Simulation summary

crystal; symmetry; theory; E_form [eV atom⁻¹]
Ag3VO4; C2/c; HSEsol; -1.15
Pt1 Sc2 Si3; P2_1/m; r²SCAN; -0.87
Ga1 Te2 Y3; Immm; r2SCAN+rVV10; -1.33
P1 S1 Y2; I4_1/amd; r2SCAN+rVV10; -2.17
Ge2 In1 Li1 O6; C2/c; r²SCAN; -1.93
Mg1 N24 Nb8 Zn15; P1; r2SCANh; -0.68
La1 O4 Pd3; Pm-3n; r²SCAN; -1.55
K3 Nb1 S4; Pnma; r2SCAN+rVV10; -1.45
In1 Y2; P6_3/mmc; PBEsol; -0.43
La1 Mg6 Zn4; P-6m2; r²SCAN; -0.19
schafarzikite-type MgSb2O4; -; r²SCAN; -1.91
Ag1 O4 Ra2 Sc1; P4/mmm; r²SCAN; -2.63